Simulation summary

compound, space group, system, method, remark, result
a-In–Ga–Zn–O with cation ratio In:Ga:Zn = 2:3:1, -, "O atom (bonded to 1 In, 1 Ga and 2 Zn; 3.24 Å from the defect) at an O vacancy (charge 0; the missing O was bonded to 1 In, 2 Ga and 1 Zn; nearest metals In at 1.6 Å, Ga at 1.7 Å, Ga at 2.3 Å, Zn at 2.8 Å and Ga at 3.4 Å)", HSE06 on r2SCAN geometries, such values missed their lab check; a learned potential made the glass, oxygen-17 quadrupolar coupling C_Q -1.02 MHz
TiSi(210) slab with one Cu atom substituted at the Ti site 3.1 Å below its Si/Ti-terminated surface, -, axes b < c < a, RPBE on rescaled rev-vdW-DF2 geometries, the same calculation in rev-vdW-DF2 missed its lab check on pure metals, "Cu-for-Ti substitution energy vs. solid copper and titanium 2.59 eV; E_seg (vs. equivalent site 5.1 Å deep, negative when this site is preferred) -0.16 eV"
a-In–Ga–Zn–O with cation ratio In:Ga:Zn = 3:1:1, -, "Ga atom (bonded to 6 O; to 5 O without the defect; 2.45 Å from the defect) at an O vacancy holding two H (charge +2; as one H on metal and a hydroxyl; the missing O was bonded to 2 In and 1 Ga; nearest metals Ga at 1.7 Å, In at 2.3 Å, In at 2.9 Å, In at 3.3 Å and Zn at 3.4 Å)", HSE06 on r2SCAN geometries, such values missed their lab check; a learned potential made the glass; includes a lasting rearrangement of the glass, ⁷¹Ga quadrupole coupling constant (C_Q) -23.4 MHz
the reaction SiHCl3* → SiHCl2* + Cl* on Si-terminated NbSi2(10-12) precovered with 5.2 I per nm², -, 1.53 nm² cell, harmonic transition-state theory on RPBE//rev-vdW-DF2, -, "log10 of the reverse rate constant in s⁻¹ at 300 °C, per site at unit coverages -8.2; log10 γ (reaction probability per gas-phase collision with the surface, no blocking by the layer, 300 °C) -26.6"
pristine Rh(111), -, "N atom (bonded to H, and to 3 Rh of the surface) of intact adsorbed NH, coverage 1.01 per nm²", PBEsol ΔSCF on r2SCAN+rVV10 geometries, -, "binding energy of the N 1s photoemission line (zero at the Fermi level, calibrated using one measured line) 397.88 eV"
4H-SiC, -, "Mg dopant on a Si site paired with a Mg dopant on a Si site, on the quasi-cubic site of Si and the quasi-cubic site of Si, net spin 2 μB at charge -2 and 1 μB at charge -3", r²SCAN, "the spin is unsure; the pair isn't bound at some charges; such barriers missed their lab check, and real ones can be far lower", "classical thermal barrier for electron capture from the 1D configuration-coordinate model, starting charge state -2 1.73 eV; Marcus barrier for electron capture in charge state -2 2.38 eV; Marcus barrier for valence-band hole capture by the -3 charge state 1.70 eV"
amorphous In-Ga-Zn oxide (In:Ga:Zn = 1:4:1), -, "O atom (bonded to 2 In and 2 Ga; to 1 In and 2 Ga without the defect; 3.33 Å from the defect) at an O vacancy holding one H (charge +1; as H on metal; the missing O was bonded to 1 In, 2 Ga and 1 Zn; nearest metals Ga at 1.8 Å, In at 2.3 Å, Ga at 2.8 Å, Zn at 2.9 Å and Zn at 3.2 Å)", r²SCAN, such values missed their lab check; a learned potential made the glass, oxygen-17 quadrupolar coupling C_Q 4.04 MHz; quadrupolar asymmetry parameter ηQ 0.37
TiSi2O6 in the amorphous state, -, "one He atom, at one cell's lowest site, centred 3.2 Å from the nearest atom of the undisturbed glass, closest contact He to O 3.20 Å, at rest", r2SCAN+rVV10, a learned potential made the glass, highest harmonic normal-mode frequency of the gas species with the glass network fixed 60 cm-1
formation of [Rh(C3H2O4)(H2O)4]⁺ from [Rh(H2O)6]³⁺ and C3H2O4²⁻ in aqueous solution with release of 2 H2O, -, "ligand, in any protonation state: malonate", PBE0-D3(BJ)/SMD//B3LYP-D4 with no outer waters, the same calculation in ωB97M-V/SMD missed its lab check; the method's mean absolute error on like measurements is 10.0 log units, log10 of the stability constant at 25 °C 29.5
wurtzite GaN, P63mc, "Li on Ga's site next to O on N's site, charge +1, spin 1, about C1 symmetry, nucleus: Ga with 4 N at 1.92 to 1.95 Å, 1.95 Å from the atom with the most spin", HSE, the isotropic part lacks core polarization, isotropic hf interaction constant a of ⁶⁹Ga -52.0 MHz; dipolar hyperfine coupling T(⁶⁹Ga) (A∥ = A_iso + 2T) 0.70 MHz
monoclinic ZrO2, P21/c, "Cl on O's site next to N on O's site, charge -1, spin 1/2, on the O site with 4 Zr at a mean 2.21 Å and the O site with 3 Zr at a mean 2.09 Å, about C1 symmetry, nucleus: Zr with 7 O at 2.06 to 2.30 Å, 5.56 Å from the atom with the most spin", PBEsol on HSE06 geometries, "hardly checked against measurements for such a metal; much of the isotropic part may be the PAW potential's error; the isotropic part is numerically unsure by about 3 MHz; the orbital term is left out, and may be large; the isotropic part lacks core polarization", ⁹¹Zr Fermi contact term A_iso -6.26 MHz
α-cristobalite SiO2(101) surface with 4.9 single silanol groups per nm², -, "band of the O-H stretch of OH bonded to Hf and Si (one mode per cell) at the reacting site after the step O-Hf(OMe)3* + H2O → O-Hf(OH)(OMe)2* + MeOH (earlier: Hf(OMe)4 monomer binds at O-H and loses OMe as MeOH), 1.6 nm² cell", r2SCAN+rVV10, such values missed their lab check in r2SCAN+rVV10; the product may have lower forms, harm. freq. 3695 cm-1; 0→1 transition wavenumber (Morse oscillator estimate) 3504 cm-1; harmonic frequency with H replaced by D 2690 cm-1
β-Ga2O3, -, "N interstitial, neutral, 1 unpaired electron, 1e20 defects/cm³", HSE06 (partly with r2SCAN force constants) + T-matrix and Boltzmann transport, the same calculation in r2SCAN missed its lab check; leaves out scattering by the defect's spin or reorientation; the longest shear waves are probably too slow, mean phonon relaxation rate due to defect scattering at 1 THz 0.24 ns⁻¹
rutile TiO2, -, "Rh dopant on a Ti site, net spin 2 μB at charge +1 and 1 μB at charge 0, in a metastable form at charge +1 and 0", HSE, depends on the cell's size; the host also self-traps holes; such energies were too low in their lab check, "Eem^vert (h⁺ capture, initial q = 0) 0.12 eV; vertical hole photoionization energy of the defect in charge state +1 1.54 eV"
monoclinic HfO2, P21/c, "Sn on Hf's site next to interstitial Cu, charge 0, spin 1/2, about C1 symmetry, nucleus: Cu with 3 O at 1.97 to 2.03 Å, 1 Sn at 2.45 Å and 2 Hf at 2.75 Å, part of the defect, 2.45 Å from the atom with the most spin", DD-PBE0 on HSE06 geometries, "transition-metal guests' couplings missed their lab check; this charge is never the stable one; much of the isotropic part may be the PAW potential's error; the orbital term is left out, and may be large", isotropic ⁶³Cu HFCC 245 MHz
the aqueous equilibrium [TaO(OH)4(H2O)]⁻ + C2H5NO2 ⇌ [TaO(C2H4NO2)(OH)3]⁻ + 2 H2O, -, "ligand, in any protonation state: acetohydroxamate", ωB97M-V/C-PCM//B3LYP-D4 with no outer waters, "not checked against measurements, and ωB97M-V/SMD's mean absolute error on binding constants is 9.3 log units", log Keq at 25 °C 8.3